Simulation summary

Crystal	Method	Remark	E_c − E_F at the interface [eV]	E_F − E_v at the interface [eV]
Fm-3m TiN(100) on Pnnm OsP2(101)	r2SCAN+rVV10 with HSE06 band edges	this method failed a lab check: a barrier's change between two metals on one substrate	0.908	0.468
P63/mmc AuSn (10-11)/P3121 BeF2 (10-11) interface	r2SCAN+rVV10 with HSE06 band edges	this method failed a lab check: a barrier's change between two metals on one substrate	3.66	7.41